Simulation summary

crystal; system; theory; remark; result
Sc_Si defect in the terminating Si plane of the C54 TiSi2(111) surface; c > b > a cell setting; BEEF-vdW on rescaled rev-vdW-DF2 geometries; "the same calculation in rev-vdW-DF2 missed its lab check on pure metals; the clean surface is partly reconstructed"; "substitution energy (Sc taken from solid Sc, Si returned to solid Si) 0.10 eV; segregation energy (from the like site 4.4 Å deep, negative if this site is favored) -0.90 eV"
Ti on W's site in amorphous W2N; mean over sites; r²SCAN; "not checked against measurements; a learned potential made the glass"; substitution energy (against bulk Ti and bulk W) -1.14 eV
O in place of one Ru atom 3.9 Å below the stepped Ru(10-15) surface; O relaxes off the site; r2SCAN+rVV10 on rescaled rev-vdW-DF2 geometries; the same calculation in rev-vdW-DF2 missed its lab check on pure metals; substitution energy (O taken from gaseous H2O minus H2, Ru returned to solid Ru) 3.70 eV
N in place of one Cu atom 4.1 Å below the Cu(111) surface; N relaxes off the site; rev-vdW-DF2; this method missed its lab check on pure metals; substitution energy (N taken from gaseous NH3 minus 3/2 H2, Cu returned to solid Cu) 3.45 eV
Ga_Al in RuAl(110) (Al/Ru-terminated, site depth 4.2 Å); -; rev-vdW-DF2; this method missed its lab check on pure metals; substitution energy (Ga taken from gaseous GaH3 minus 3/2 H2, Al returned to solid Al) -0.79 eV
Hf in place of one Ir atom 0.7 Å below the stepped Ir(211) surface; -; BEEF-vdW on rescaled rev-vdW-DF2 geometries; the same calculation in rev-vdW-DF2 missed its lab check on pure metals; "substitution energy (Hf taken from solid Hf, Ir returned to solid Ir) -2.88 eV; segregation energy (from the like site 4.6 Å deep, negative if this site is favored) -0.65 eV"
Ni in place of one Si atom 2.5 Å below the Ni/Si-terminated NiSi(111) surface; axes b < a < c; RPBE on rescaled rev-vdW-DF2 geometries; "the same calculation in rev-vdW-DF2 missed its lab check on pure metals; a whole plane shifted sideways, so it may depend on the slab's size; metastable, as a structure with a displaced host atom lies lower"; "substitution energy (Ni taken from ferromagnetic solid Ni, Si returned to solid Si) 1.17 eV; segregation energy (from the like site 4.9 Å deep, negative if this site is favored) -0.14 eV"
N in place of one Ta atom 0.6 Å below the N-terminated ε-TaN(10-11) surface; N moves off-site on relaxation; RPBE on rescaled rev-vdW-DF2 geometries; "the same calculation in rev-vdW-DF2 missed its lab check on pure metals; metastable, as the impurity lies over 1 eV lower away from the site"; substitution energy (N taken from gaseous NH3 minus 3/2 H2, Ta returned to solid Ta) 2.80 eV